Calculated properties

## Ac2HfN2O2 (I4/mmm)
revTPSS results
CBM effective mass: 0.46 m_0

## K2CuC2O6 (Fdd2), at 3 GPa
DFT-PBEsol results
remark: doubtful
CBM effective mass: 7.79 m_0